- SiO2(101) (α-cristobalite, single SiOH: 4.9 nm⁻²), Ge atom (in C8H24GeO2SbSi2; bonded to 2 O and Sb, and to O of the surface) of the adsorbed product of the step O-Ge(OMe)3* + Sb(SiMe3)3 → O-Ge(OMe)2(Sb(SiMe3)2)* + SiMe3(OMe) (earlier: Ge(OMe)4 binds at O-H and loses OMe as MeOH), coverage = 0.61/nm2: r2SCAN ΔSCF on r2SCAN+rVV10 geometries (remark: not checked against measurements; a 3p hole stands in for the 3d one; the product may have lower forms; less sure, as electrons probably drifted into a level that the hole pulls down) core-level Ge 3d5/2 binding-energy shift (relative to Ge bonded to 4 O in gaseous Ge(OMe)4) -0.39 eV, final-state (screening) part of the Ge 3d5/2 shift (relative to Ge bonded to 4 O in gaseous Ge(OMe)4) -1.30 eV